First-principles data

- InSb4Te7 (space group P-3m1), +1.6% biaxial strain in the (0001) plane: OFR2 average DOS within approximately ±0.4 eV of the Fermi level 0.263 states/eV per atom
- Ti2MnF9 (space group P-3m1): HSE12 average DOS within approximately ±0.4 eV of the Fermi level 0.115 states/eV per atom, degree of spin polarisation around E$_{F}$ 100 %, highest spin moment of any atom 4.478 Bohr magnetons
- PbRuO3 (space group P63/mmc): r²SCAN average DOS within approximately ±0.4 eV of the Fermi level 0.639 states/eV per atom
- La$_{2}$YNi$_{9}$ (space group R$\bar{3}$m), +3.38% [0001]/[1$\bar{1}$00] shear strain: HSE average DOS within approximately ±0.4 eV of the Fermi level 0.499 states/eV per atom
- Ta$_{5}$VRhNi (space group P1): GGA-PBEsol average DOS within approximately ±0.4 eV of the Fermi level 0.866 states/eV per atom
- CoAuCu$_{4}$Sn$_{6}$ (space group P$\bar{3}$m1): LDA average DOS within approximately ±0.4 eV of the Fermi level 0.456 states/eV per atom
- U$_{2}$RhMg$_{8}$ (space group P4/mmm): TM average DOS within approximately ±0.4 eV of the Fermi level 1.124 states/eV per atom, degree of spin polarisation around E$_{F}$ 31.07 %, highest spin moment of any atom 2.675 Bohr magnetons
- NbW$_{2}$CoAl$_{2}$ (space group Pmma): AM05 average DOS within approximately ±0.4 eV of the Fermi level 0.818 states/eV per atom